compound, case, method, remark, result
a-GaZnO (Ga:Zn = 1:5), "O atom (of a hydroxyl; neighbours Zn at 2.02 Å (which has 4 O), Zn at 2.08 Å (4 O), Zn at 2.15 Å (4 O); H at 0.973 Å; 0.97 Å from the defect) at interstitial H (charge -1; as a hydroxyl; nearest metals Zn at 2.4 Å, Zn at 2.4 Å, Zn at 2.4 Å, Ga at 2.9 Å and Zn at 2.9 Å)", r2SCAN, "such values missed their lab check; a learned potential made the glass; metals trap two of the electrons, and in HSE06 such forms are almost never as stable as charge +1", ¹⁷O quadrupolar coupling constant C_Q -5.60 MHz; EFG asymmetry parameter η 0.20
hydroxylated m-ZrO2(-111) surface (4.5 bridging OH/nm²), "reaction OH* + aniline → NHPh* + H2O, 1.33 nm² surface unit cell", ωB97M-V//r2SCAN+rVV10, not checked against measurements, reaction energy from the separated reactants to the adsorbed products -1.24 eV; ΔEr for non-interacting reactants going to non-interacting products -0.02 eV; energy of desorption of the volatile product 1.22 eV
aqueous half-reaction [MoOCl2(H2O)3] + H⁺ + e⁻ ⇌ [MoCl2(OH)(H2O)3], -, PBE0-D3(BJ)/SMD//B3LYP-D4 with no outer waters, the same calculation in ωB97M-V/SMD missed its lab check; the method's mean absolute error on like measurements is 0.38 V, standard electrode potential vs SHE 0.13 V
interstitial O at the 52.2° Σ75 asymmetric GB in bcc W with (3 -4 0)/(2 -11 10) planes, "site no. 1 of 117 in order of increasing energy from a machine-learning potential, 0.66 solutes per nm²", r2SCAN, -, shortest O–W interatomic distance 2.06 angstrom; Bader partial charge on the O solute -1.29 e; oxygen solute atomic volume from Voronoi tessellation 12.4 Å^3
"surface-chlorinated α-Al2O3(0001) with terminal Cl and bridging OH coverages of 5.1 and 5.1 nm⁻², respectively", "etch step *AlCl + *O + HF(g) + HF(g) → *AlCl-F + *O-H + HF(g) (HF splitting its H-F bond over AlCl and O, with a second HF as the proton's relay), 1.37 nm² supercell", RPBE//r2SCAN+rVV10, not checked against measurements, simultaneous adsorption energy of both reactant molecules (below zero when bound) 0.07 eV; ΣE(isolated products) − ΣE(isolated reactants) 0.02 eV; reaction energy from separated reactants to separated products at the most favorable site found -0.10 eV; ΔE_rxn from isolated reactants to adsorbed products (before desorption) -0.04 eV; E_des of the gaseous product 0.06 eV
gas-phase abstraction Ir(MeCp)(chd) + H → Ir(cyclo[C(CH2)CHCHCHCH])(chd) + H2, "chd: 1,3-cyclohexadiene", ωB97X-D3(BJ), -, activation entropy at 298 K and 1 bar relative to the separated reactants on the doublet surface -96.9 J/(mol K); ZPE contribution to ΔH‡ relative to the separated reactants on the doublet surface -6.8 kJ mol⁻¹
freestanding (111)-oriented nonpolar Pbcn HfO2 thin film with a thickness of 5 cation layers, "Miller indices referred to a 4.9 × 5.7 × 5.2 Å cell, under -3% biaxial strain, clean surfaces", LDA on r2SCAN+rVV10 geometries, not checked against measurements, excess energy of the equally strained parent bulk over the zero-strain bulk monoclinic polymorph (P21/c) 213.4 meV per cation
amorphous InGaZnO4, "O atom (neighbours Ga at 1.90 Å (which has 4 O), Zn at 1.92 Å (4 O), Zn at 1.96 Å (4 O), In at 2.62 Å (5 O); 2.5 Å from the defect) at interstitial H (charge -1; as H on metal; nearest metals Zn at 1.7 Å, Ga at 1.7 Å, Zn at 2.7 Å, Ga at 3.2 Å and Ga at 3.2 Å)", HSE06 ΔSCF on r2SCAN geometries, "not checked against measurements; a learned potential made the glass; usually not the lowest form at this charge; without the cell's charged background, about 0.2 eV higher per unit of positive charge", O 1s core-level binding energy shift relative to the O average in the defect-free film -0.30 eV
"loss of one Cl atom from adsorbed SiBrCl3 to the surface, forming SiBrCl2* and Cl*, on Si-terminated Mo5Si3(110)", -, RPBE//rev-vdW-DF2, not checked against measurements, ΔE_rxn (species adsorbed separately) -0.92 eV
solid W(acac)(OMe)3O, "molecular solid crystallizing in P21/c, primitive cell containing 4 formula units", r2SCAN+rVV10//rev-vdW-DF2, the same calculation in rev-vdW-DF2 missed its lab check on differences between like compounds; melting and decomposition are ignored, log₁₀(P_sat/Pa) at 25 °C -4.9; log₁₀(P_sat/Pa) at 75 °C -1.7; log₁₀(P_sat/Pa) at 125 °C 0.7; log₁₀(P_sat/Pa) at 175 °C 2.6; sublimation temperature T_sub at a vapour pressure of 1 mmHg 434 K
reaction H2O + GeH2(OH)(SiH3) → H2 + GeH(OH)2(SiH3) in aqueous solution, "1 M in pure H2O, no dissociation, no explicit solvent waters", ωB97M-V/C-PCM//B3LYP-D4, checked against only a few measurements, change in Gibbs energy on reaction at 25 °C -22.2 kJ mol⁻¹
gaseous Ti(OMe), name: methoxotitanium, ωB97X-D3(BJ), a ground state's spin is unsure, q_Hirshfeld(Ti) 0.26 e; Hirshfeld (stockholder) charge of coordinated methoxide -0.26 e; Hirshfeld Nα − Nβ for the Ti atom 2.96; OCH3 group spin population (Hirshfeld) 0.04